{"compound": "ordered Ga0.25Al0.75P", "space_group": "P-43m", "system": "Y_Al center, ordered phase of the alloy", "method": "DD-RSH-CAM", "only stable charge [e]": 0.00}
{"compound": "bare iridium (111) substrate", "system": "band of the bend of CH bonded to two C and Ir (the 5th highest in wavenumber of 5 such; 3 modes per cell) at the reacting site before the step C5H5* + H* → CpH (earlier: CpH dissociates at a bond to H), slab model with a cell area of 1.0 nm²", "method": "r2SCAN+rVV10", "remark": "such values missed their lab check in r2SCAN+rVV10", "harmonic wavenumber (intensity-weighted mean) [cm-1]": 840, "harmonic wavenumber with D in place of H [cm-1]": 600}
{"compound": "isolated Mo adatom on Al(111) whose top layer contains Pt at a fraction of 1/4", "method": "r2SCAN+rVV10", "remark": "this method missed its lab check on metal adatoms; the added element's arrangement is assumed; one such structure, met by chance", "adsorption energy from the free atom, once it has entered or rearranged the surface [eV]": -6.287}
{"compound": "protonolysis reaction SiCl3OCH3(g) + CH3OH(g) → SiCl2(OCH3)2(g) + HCl(g)", "method": "transition-state theory with Eckart tunneling on PW6B95-D3(BJ)//ωB97X-D3(BJ)", "remark": "the same calculation in ωB97M-V missed its lab check on rates", "log10 of the rate constant in cm³ molecule⁻¹ s⁻¹ (100 °C, high-pressure limit)": -23.8, "log10 of the rate constant in cm³ molecule⁻¹ s⁻¹ (200 °C, high-pressure limit)": -21.9, "log10 of the rate constant in cm³ molecule⁻¹ s⁻¹ (300 °C, high-pressure limit)": -20.7, "log10 of the rate constant in cm³ molecule⁻¹ s⁻¹ (400 °C, high-pressure limit)": -19.8}
{"compound": "N vacancy near the SiO2/polar-Al0.25Ga0.75N interfaces", "system": "3.9 Å into the Al0.25Ga0.75N from interface 1, the metal face, (0001), of Al0.25Ga0.75N against SiO2, total charge +2, reaction: H in the N vacancy → the vacancy + H on a nearby anion", "method": "HSE06 + transition-state theory with a kT/h prefactor", "remark": "one path at one site in one model; the products have a lower arrangement; not checked against measurements", "log10 of the zero-point-corrected reverse rate per second (at 125 °C)": 2.5, "log10 of the zero-point-corrected reverse rate per second (at 400 °C)": 7.0}
{"compound": "amorphous-phase La2O3", "system": "reaction La-O + HCl → La-Cl + H-O of one molecule with one La-O bond, lowest of all such bonds tested", "method": "r2SCAN on r2SCAN+rVV10 geometries", "remark": "the same calculation in r2SCAN+rVV10 missed its lab check on reaction energies; a learned potential made the glass; the search is unsure in glasses with a metal; the attacked bond doesn't fully break", "reaction energy (from the free gas and the empty glass, negative if favourable) [eV]": -2.55}
{"compound": "GaAlSb2", "space_group": "P-4m2", "system": "interstitial Mn, an ordered alloy, with the pure elements as reservoirs", "method": "rev-vdW-DF2 with HSE06 band edges", "remark": "a lower state may be missing; not checked against measurements", "formation energy with Fermi level in mid gap [eV]": 1.88, "most stable charge with Fermi level in mid gap [e]": 1}
{"compound": "amorphous 2:1:2 indium-gallium-zinc oxide", "system": "In atom (bonded to 5 O; 3.67 Å from the defect) at interstitial H (charge +1; as a hydroxyl; nearest metals Zn at 2.5 Å, Zn at 2.5 Å, Ga at 2.5 Å, In at 2.7 Å and In at 3.2 Å)", "method": "DFT-r2SCAN", "remark": "not checked against measurements; a learned potential made the glass; without the cell's charged background, about 0.2 eV higher per unit of positive charge; with the core hole its sign may differ", "initial-state In 1s binding-energy shift (relative to its element's mean in the defect-free film) [eV]": -0.23, "initial-state In 1s binding-energy shift (relative to the same atom without the defect) [eV]": -0.02}
{"compound": "Ti", "space_group": "P63/mmc", "system": "vacancy-mediated migration of lanthanum, replacing titanium, with a titanium-site vacancy as its partner", "method": "RPBE on r2SCAN geometries", "remark": "not checked against measurements", "migration barrier (within the (001) plane) [eV]": 1.21, "upper bound on the migration barrier (in all three dimensions) [eV]": 1.26, "top of the highest hop in which the guest moves (above the lowest guest-vacancy pair) [eV]": 1.21, "solute-vacancy binding energy (positive if they attract) [eV]": 1.06}
{"compound": "HfSiO4", "space_group": "I41/amd", "system": "Al on Si's site next to Ti on Hf's site, charge -1, Cs symmetry, atom: the defect's Al, with 4 O as neighbours", "method": "DFT-r2SCAN", "single-atom (Einstein) wavenumber (stiffest axis, with all other atoms held) [cm-1]": 659, "single-atom (Einstein) wavenumber (middle axis, with all other atoms held) [cm-1]": 514, "single-atom (Einstein) wavenumber (softest axis, with all other atoms held) [cm-1]": 493}
{"compound": "transition state of the gas-phase ligand exchange MoCp2Cl2 + AlH3 → MoHCpCl2 + AlH2Cp", "system": "step 1 of 2 along the triplet reaction coordinate", "method": "ωB97X-D3(BJ)", "Al-C distance (bond that the reaction forms) [Å]": 2.31, "Al-C Mayer bond order (bond that the reaction forms)": 0.70}
{"compound": "HfO2", "space_group": "Pca21", "system": "Ti on Hf's site next to interstitial O, charge -1, spin 1/2, about C1 symmetry, nucleus: Hf with 7 O at 2.06 to 2.23 Å, 2.06 Å from the atom with the most spin", "method": "DFT-HSE06", "remark": "this charge is never the stable one; the electron may be partly the host's own; the isotropic part lacks core polarization", "principal ¹⁷⁷Hf hyperfine value (smallest in size) [MHz]": -9.69, "principal ¹⁷⁷Hf hyperfine value (middle in size) [MHz]": -9.94, "principal ¹⁷⁷Hf hyperfine value (largest in size) [MHz]": -11.1}
{"compound": "aqueous cleavage of the Si-O bond of Si-OH at a corner of the cage Si4O6, whose other corners bear H (a cluster model of SiO2) by OH⁻", "system": "+3 explicit H2O, 1 M etchant, associative route, 2nd alternative to the lowest route found", "method": "LC-ωPBE-D3(BJ)/SMD//B3LYP-D4", "remark": "this method missed its lab check", "Gibbs energy barrier at 25 °C (largest rise from the reactants or any minimum reached first) [kJ/mol]": 66.2}
{"compound": "In-Zn-O in the amorphous phase (In:Zn at. ratio 1:1)", "system": "36 Zn atoms, no defects, quench #7", "method": "r2SCAN with semicore states", "remark": "such values missed their lab check; a learned potential made the glass", "mean size of the quadrupole coupling C_Q of ⁶⁷Zn (over all) [MHz]": 21.4, "mean size of the quadrupole coupling C_Q of ⁶⁷Zn (over the 35 bonded to 4 O) [MHz]": 21.1}
{"compound": "(101) surface of α-cristobalite SiO2 with a single-silanol density of 4.9 nm⁻²", "system": "etch step (*O)3Si(NH2) + HCl(g) → (*O)3SiCl + NH3(g) (HCl replacing NH2), lateral cell size: 1.63 nm²", "method": "transition-state theory on HSE06-D3(BJ)//r2SCAN+rVV10 with a ωB97M-V cluster correction", "remark": "r2SCAN+rVV10 missed its lab check on barriers; a higher saddle may lie on the way; the saddle covers only a later part of the step", "log10 of the rate of crossing the barrier in s⁻¹ (from the gas at 1 Torr, per free site, 25 °C)": 1.3, "log10 of the rate of crossing the barrier in s⁻¹ (from the gas at 1 Torr, per free site, 250 °C)": 1.9, "log10 of the rate of crossing the barrier in s⁻¹ (from the gas at 1 Torr, per free site, 600 °C)": 2.2, "log10 of the rate constant of crossing the barrier in s⁻¹ (from the adsorbed state, 25 °C)": 1.7, "log10 of the rate constant of crossing the barrier in s⁻¹ (from the adsorbed state, 250 °C)": 6.7, "log10 of the rate constant of crossing the barrier in s⁻¹ (from the adsorbed state, 600 °C)": 9.5}
{"compound": "splitting of the silicon model compound SiF3-SiH2SiH3 at the Si-Si bond by the F⁻ anion in water", "system": "associative attack at 1 molar etchant, with 3 more water molecules included explicitly", "method": "LC-ωPBE-D3(BJ)/SMD//B3LYP-D4", "remark": "this method missed its lab check", "Gibbs energy barrier at 25 °C (largest rise from the reactants or any minimum reached first) [kJ/mol]": 88.1, "log10 of the Eyring rate per bond in s⁻¹ (25 °C, 1 mol/L of etchant)": -2.6}